Calculated properties

r2SCAN+rVV10 gives C<sub>36</sub>H<sub>36</sub>N<sub>2</sub>Si<sub>2</sub> (#2) a DOS effective mass m<sub>d</sub>* of the conduction band of 5.2 m0, a N<sub>c</sub> at 300 K of 3e+20 cm⁻³, a CB1–CB2 separation of 1.26 eV, a density-of-states mass m<sub>d</sub>* for holes of 14 m0, a N<sub>v</sub> at 300 K of 1.3e+21 cm⁻³ and a VB1–VB2 splitting of 0.30 eV.

r2SCAN+U gives Na2NiZr(P2O7)2 (P1) a DOS effective mass m<sub>d</sub>* of the conduction band of 19 m0, a N<sub>c</sub> at 300 K of 2.1e+21 cm⁻³, a gap to the next-higher conduction band in the same spin channel of 0.09 eV, a hole eff. mass of 19 m0, a density-of-states mass m<sub>d</sub>* for holes of 15 m0 and a N<sub>v</sub> at 300 K of 1.4e+21 cm⁻³.

r2SCAN+rVV10 gives RaMg2Se3 (Immm) a DOS effective mass m<sub>d</sub>* of the conduction band of 0.42 m0, a N<sub>c</sub> at 300 K of 6.8e+18 cm⁻³, a CB1–CB2 separation of 0.58 eV, a hole eff. mass of 0.48 m0, a density-of-states mass m<sub>d</sub>* for holes of 0.55 m0 and a N<sub>v</sub> at 300 K of 1e+19 cm⁻³.

r2SCAN+rVV10 predicts that Sr3Ca3TiS8 (R-3m) has a DOS effective mass m<sub>d</sub>* of the conduction band of 5.8 m0, a N<sub>c</sub> at 300 K of 3.5e+20 cm⁻³, a CB1–CB2 separation of 0.01 eV, a hole eff. mass of 1.4 m0, a density-of-states mass m<sub>d</sub>* for holes of 2.3 m0 and a N<sub>v</sub> at 300 K of 8.6e+19 cm⁻³.

r2SCAN+rVV10 gives Li2InGaTe4 (I-4) a DOS effective mass m<sub>d</sub>* of the conduction band of 1.1 m0, a N<sub>c</sub> at 300 K of 2.8e+19 cm⁻³, a CB1–CB2 separation of 0.03 eV, a hole eff. mass of 0.69 m0, a density-of-states mass m<sub>d</sub>* for holes of 0.76 m0 and a N<sub>v</sub> at 300 K of 1.7e+19 cm⁻³.

r2SCAN meta-GGA gives monoclinic H<sub>2</sub>O<sub>4</sub>PRb (#11) a DOS effective mass m<sub>d</sub>* of the conduction band of 0.50 m0, a N<sub>c</sub> at 300 K of 8.8e+18 cm⁻³, a CB1–CB2 separation of 2.22 eV, a hole eff. mass of 5.3 m0, a density-of-states mass m<sub>d</sub>* for holes of 5.8 m0 and a N<sub>v</sub> at 300 K of 3.5e+20 cm⁻³.

r2SCAN meta-GGA gives orthorhombic CaO<sub>3</sub>Ti (#62) a DOS effective mass m<sub>d</sub>* of the conduction band of 1.7 m0, a N<sub>c</sub> at 300 K of 5.5e+19 cm⁻³, a CB1–CB2 separation of 0.00 eV, a hole eff. mass of 3.3 m0, a density-of-states mass m<sub>d</sub>* for holes of 7.7 m0 and a N<sub>v</sub> at 300 K of 5.3e+20 cm⁻³.

r2SCAN+rVV10 gives C11H10AgN3O3 (P2/c, monoclinic) a DOS effective mass m<sub>d</sub>* of the conduction band of 4.6 m0, a N<sub>c</sub> at 300 K of 2.5e+20 cm⁻³, a CB1–CB2 separation of 0.00 eV, a hole eff. mass of 11 m0, a density-of-states mass m<sub>d</sub>* for holes of 9.8 m0 and a N<sub>v</sub> at 300 K of 7.7e+20 cm⁻³.

r2SCAN+rVV10 gives C12H17BO4S (P-1) a DOS effective mass m<sub>d</sub>* of the conduction band of 13 m0, a N<sub>c</sub> at 300 K of 1.2e+21 cm⁻³, a CB1–CB2 separation of 0.01 eV, a hole eff. mass of 20 m0, a density-of-states mass m<sub>d</sub>* for holes of 13 m0 and a N<sub>v</sub> at 300 K of 1.2e+21 cm⁻³.

r2SCAN+rVV10 gives C<sub>16</sub>H<sub>24</sub>N<sub>6</sub>O<sub>8</sub> (#2) a DOS effective mass m<sub>d</sub>* of the conduction band of 8.0 m0, a N<sub>c</sub> at 300 K of 5.7e+20 cm⁻³, a CB1–CB2 separation of 0.22 eV, a hole eff. mass of 20 m0, a density-of-states mass m<sub>d</sub>* for holes of 12 m0 and a N<sub>v</sub> at 300 K of 1e+21 cm⁻³.

r2SCAN+U predicts that CaCrLaMoO<sub>6</sub> (#7) has a DOS effective mass m<sub>d</sub>* of the conduction band of 14 m0, a N<sub>c</sub> at 300 K of 1.3e+21 cm⁻³, a gap to the next-higher conduction band in the same spin channel of 0.00 eV, an energy of the opposite-spin conduction band minimum above the CBM of 0.45 eV, a hole eff. mass of 3.2 m0 and a density-of-states mass m<sub>d</sub>* for holes of 4.8 m0.

r2SCAN meta-GGA gives double perovskite Ba<sub>2</sub>HoO<sub>6</sub>Sb a DOS effective mass m<sub>d</sub>* of the conduction band of 0.40 m0, a N<sub>c</sub> at 300 K of 6.3e+18 cm⁻³, a CB1–CB2 separation of 0.63 eV, a hole eff. mass of 2.2 m0, a density-of-states mass m<sub>d</sub>* for holes of 7.2 m0 and a N<sub>v</sub> at 300 K of 4.9e+20 cm⁻³.